Calculated properties

With PET-OMat-S (machine-learned potential), we obtain for TaNi (Pm-3m, cubic) a formation enthalpy of -0.1 eV atom⁻¹.

Calculations on Mo2RuCo (P4/mmm) with RPA@r2SCAN yield a formation enthalpy of 0.1 eV atom⁻¹.

With SCAN, we obtain for KAl2TaO6 (R-3, rhombohedral) (remark: doubtful: it includes the strain energy of another functional's geometry) a formation enthalpy of -2.9 eV atom⁻¹.

With SevenNet-0 (machine-learned potential), we obtain for Pd4NiAgSn2 (Pmmm, orthorhombic) a formation enthalpy of -0.3 eV atom⁻¹.

Calculations on C6H12Bi2O8 (P-1) with MACE-MPA-0+D3(BJ) (machine-learned potential) (remark: doubtful: it relaxed to a cell whose proportions differ from the given one's by over 8%) yield a formation enthalpy of -0.7 eV atom⁻¹.

With r²SCAN, we obtain for TiRhCu (Cmcm, orthorhombic) a formation enthalpy of -0.5 eV atom⁻¹.

With r²SCAN, we obtain for WPO4F (C2/c, monoclinic) a formation enthalpy of -2.1 eV atom⁻¹.

With RPA@r2SCAN, we obtain for ScPt2Ga (P4/mmm, tetragonal) (remark: doubtful: it includes the strain energy of another functional's geometry) a formation enthalpy of -1.0 eV atom⁻¹.

Calculations on BaPbTa2S6 (P4/mmm) with r2SCAN+rVV10 yield a formation enthalpy of -1.3 eV atom⁻¹.

Calculations on Cs2LiMnI6 (P-3m1) with GGA-PBEsol yield a formation enthalpy of -1.2 eV atom⁻¹.

With GGA-PBEsol, we obtain for MgZnO2 (Pna21, orthorhombic) a formation enthalpy of -2.1 eV atom⁻¹.

With GGA-PBEsol, we obtain for Ni3Ag2Cu2 (I4mm, tetragonal) a formation enthalpy of 0.1 eV atom⁻¹.

With GGA-PBEsol, we obtain for MgAu2GeSe4 (I-42m, tetragonal) a formation enthalpy of -0.3 eV atom⁻¹.

Calculations on MoMnFeZn (F-43m) with rVV10 (remark: doubtful: it includes the strain energy of another functional's geometry) yield a formation enthalpy of 0.1 eV atom⁻¹.

With r2SCAN+rVV10, we obtain for NbRu2Co (Pmm2, orthorhombic) a formation enthalpy of -0.1 eV atom⁻¹.

Calculations on alpha-IrSn4 with r2SCAN+rVV10 yield a formation enthalpy of -0.2 eV atom⁻¹.